monoclinic K3Cu2Cl9 (space group C2/c, #15) by DFT-HSE06 => theoretical band-gap energy 1.67 eV
rhombohedral YMn3O5 (space group R-3m, #166) by DFT-HSE06 => theoretical band-gap energy 1.78 eV
Y9Sb7O24 (space group Cmm2) by DFT-HSE06 => theoretical band-gap energy 3.56 eV
ScTaO3 (space group C2), no spin by r²SCAN+U => theoretical band-gap energy 0.07 eV
rhombohedral TaCO4 (space group R-3, #148) by r²SCAN+rVV10 => theoretical band-gap energy 3.54 eV
tetragonal MgBeS2 (space group I-42d, #122) by r²SCAN+rVV10 => theoretical band-gap energy 3.57 eV
Be2GeON2 (space group Cmc21) by DFT-r2SCAN => theoretical band-gap energy 4.77 eV
antifluorite lithium selenide (space group Fm-3m, #225) by DFT-HSE06 => theoretical band-gap energy 3.82 eV
orthorhombic Mg4Si2O7(OH)2 (space group Imm2, #44) by r²SCAN+rVV10 => theoretical band-gap energy 4.65 eV
ZrO2 (space group I4/mmm) by DFT-HSE06 => theoretical band-gap energy 4.27 eV [experiment: ZrO2 (phase not stated): band gap 5.8 eV (indirect)]
orthorhombic NiIrCl5 (space group Fddd, #70) by r²SCAN+U+rVV10 => theoretical band-gap energy 1.71 eV
Sn3VO5 (space group Pmmn) by r²SCAN+U+rVV10 => theoretical band-gap energy 1.55 eV